We ran DFT-r2SCAN on GeHf2Si (Pmmm) (remark: doubtful: it includes the strain energy of another functional's geometry) and found that its energy of formation is -0.46 eV per atom. When CHfV (P3m1) is calculated with DFT-r2SCAN, the energy of formation is -0.57 eV per atom. When PtNi2 (I4/mmm) is calculated with LAK (remark: doubtful: it includes the strain energy of another functional's geometry), the energy of formation is -0.06 eV per atom. We ran PET-OMat-S (machine-learned potential) on Fe2MnNi9 (P-3m1) and found that its energy of formation is -0.10 eV per atom. When CaSc2Sn2 (P4mm) is calculated with DFT-r2SCAN (remark: doubtful: it includes the strain energy of another functional's geometry), the energy of formation is -0.37 eV per atom. We ran DFT-PBEsol on S10Ta3V (Cm) and found that its energy of formation is -0.52 eV per atom. We ran PBE+U on CuFeMo2O8 (C2/c) and found that its energy of formation is -1.77 eV per atom. When SSe3V2 (P3m1) is calculated with DFT-PBEsol (remark: doubtful: it includes the strain energy of another functional's geometry), the energy of formation is -0.85 eV per atom. When lithium zinc orthophosphate (Pnma) is calculated with DFT-PBE (remark: doubtful: it includes the strain energy of another functional's geometry), the energy of formation is -2.14 eV per atom. We ran DFT-PBEsol on AsTe (Fm-3m) and found that its energy of formation is 0.06 eV per atom. When F12Sr2TaY (C222) is calculated with PET-MAD-S 1.6 (machine-learned potential), the energy of formation is -4.07 eV per atom. We ran rev-vdW-DF2 on GeSe2Sn (P4mm) and found that its energy of formation is -0.18 eV per atom.